[PET-MAD, in a cluster expansion on structures that the potential relaxed and DFT didn't] NaSc3Bi2Te2 in R-3m, pair: Bi Te: disordering temperature from a cluster expansion fitted to a machine-learning potential = 3086 K, fraction of antisite defects at 1000 K (ML potential cluster expansion) = 1.3 %, chemical ordering energy from a cluster expansion fitted to a machine-learning potential = 91 meV per atom
[PET-MAD, in a cluster expansion on structures that the potential relaxed and DFT didn't] NbBeB in I4_1md, pair: B Be: disordering temperature from a cluster expansion fitted to a machine-learning potential = 1454 K, temperature for complete loss of chemical long-range order from an MLIP cluster expansion (CE) = 1484 K, fraction of antisite defects at 1000 K (ML potential cluster expansion) = 2.0 %, chemical ordering energy from a cluster expansion fitted to a machine-learning potential = 64 meV per atom
[PET-MAD, in a cluster expansion on structures that the potential relaxed and DFT didn't] rock-salt lead telluride in Fm-3m (remark: or higher): disordering temperature from a cluster expansion fitted to a machine-learning potential = 4000 K, temperature for complete loss of chemical long-range order from an MLIP cluster expansion (CE) = 4000 K
[PET-MAD, in a cluster expansion on structures that the potential relaxed and DFT didn't] Zr3Nb2Sn3B in P6_3/mcm, pair: Nb Zr: disordering temperature from a cluster expansion fitted to a machine-learning potential = 1638 K, fraction of antisite defects at 1000 K (ML potential cluster expansion) = 12.6 %, chemical ordering energy from a cluster expansion fitted to a machine-learning potential = 56 meV per atom
[PET-MAD, in a cluster expansion on structures that the potential relaxed and DFT didn't] Ta2W5Ru in P4/mmm, pair: Ta W: disordering temperature from a cluster expansion fitted to a machine-learning potential = 2388 K, fraction of antisite defects at 1000 K (ML potential cluster expansion) = 6.7 %, chemical ordering energy from a cluster expansion fitted to a machine-learning potential = 111 meV per atom
[PET-MAD, in a cluster expansion on structures that the potential relaxed and DFT didn't] KAlSn in P4/nmm, pair: Al Sn: disordering temperature from a cluster expansion fitted to a machine-learning potential = 3610 K, fraction of antisite defects at 1000 K (ML potential cluster expansion) = 0.1 %, chemical ordering energy from a cluster expansion fitted to a machine-learning potential = 137 meV per atom
[PET-MAD, in a cluster expansion on structures that the potential relaxed and DFT didn't] TlCa2BiS4 in Cmmm, pair: Bi Tl: disordering temperature from a cluster expansion fitted to a machine-learning potential = 2591 K, temperature for complete loss of chemical long-range order from an MLIP cluster expansion (CE) = 2760 K, fraction of antisite defects at 1000 K (ML potential cluster expansion) = 0.0 %, chemical ordering energy from a cluster expansion fitted to a machine-learning potential = 43 meV per atom
[PET-MAD, in a cluster expansion on structures that the potential relaxed and DFT didn't] LaZn2Al2 in I4/mmm, pair: Al Zn: disordering temperature from a cluster expansion fitted to a machine-learning potential = 880 K, fraction of antisite defects at 1000 K (ML potential cluster expansion) = 23.6 %, chemical ordering energy from a cluster expansion fitted to a machine-learning potential = 43 meV per atom
[PET-MAD, in a cluster expansion on structures that the potential relaxed and DFT didn't] Cs3K2ThP3 in C2/m, pair: Cs K: disordering temperature from a cluster expansion fitted to a machine-learning potential = 1670 K, fraction of antisite defects at 1000 K (ML potential cluster expansion) = 10.2 %, chemical ordering energy from a cluster expansion fitted to a machine-learning potential = 56 meV per atom
[PET-MAD, in a cluster expansion on structures that the potential relaxed and DFT didn't] MgIr2Ga in Fm-3m, pair: Ga Mg: disordering temperature from a cluster expansion fitted to a machine-learning potential = 386 K, temperature for complete loss of chemical long-range order from an MLIP cluster expansion (CE) = 426 K, fraction of antisite defects at 1000 K (ML potential cluster expansion) = 49.8 %, chemical ordering energy from a cluster expansion fitted to a machine-learning potential = 17 meV per atom